Simulation summary

L12 NbCo3 [Pm-3m], (001) biaxial strain, ε = -3% by AM05 → frequency of the lowest Γ-point optical mode (negative values denote imaginary frequencies) 193.6 cm^-1
RuCo4Si10 [I4/mmm] by PET-OMat-S (machine-learned potential) → frequency of the lowest Γ-point optical mode (negative values denote imaginary frequencies) 88.19 cm^-1
ordered PbSe0.5Te0.5 [P4/mmm], +1.5% [110] uniaxial strain, lateral dimensions fixed by PET-OMAD-S (machine-learned potential) → frequency of the lowest Γ-point optical mode (negative values denote imaginary frequencies) -46.21 cm^-1
TiGaCl6 [R3] by rVV10 → frequency of the lowest Γ-point optical mode (negative values denote imaginary frequencies) 85.06 cm^-1
Mn3Fe3Cd2 [P-6m2] by PET-OMat-S (machine-learned potential) → frequency of the lowest Γ-point optical mode (negative values denote imaginary frequencies) 74.35 cm^-1
LiAg2Al [P4/mmm], +0.5% biaxial strain in the (001) plane by MACE-MPA-0 (machine-learned potential) → frequency of the lowest Γ-point optical mode (negative values denote imaginary frequencies) 78.22 cm^-1
Na2PtO2 [Immm], (001) biaxial strain, ε = -1.2% by PET-OMAD-S (machine-learned potential) → frequency of the lowest Γ-point optical mode (negative values denote imaginary frequencies) 127.2 cm^-1
L10 NiFe [P4/mmm], +1% biaxial strain in the (001) plane by CHGNet 0.3.0 (machine-learned potential) → frequency of the lowest Γ-point optical mode (negative values denote imaginary frequencies) 126.0 cm^-1
NaAu [Fd-3m] by DFT-PBE → frequency of the lowest Γ-point optical mode (negative values denote imaginary frequencies) 57.03 cm^-1
vacancy-ordered double perovskite Cs2PdBr6 [Fm-3m] by PET-MAD-S 1.6+D3(BJ) (machine-learned potential) → frequency of the lowest Γ-point optical mode (negative values denote imaginary frequencies) 48.07 cm^-1
B1 PbS, (001) biaxial strain, ε = +1.5% by DFT-PBE → frequency of the lowest Γ-point optical mode (negative values denote imaginary frequencies) -46.88 cm^-1
KZnP [P63/mmc], (0001) biaxial strain, ε = +1% by revPBE → frequency of the lowest Γ-point optical mode (negative values denote imaginary frequencies) 49.71 cm^-1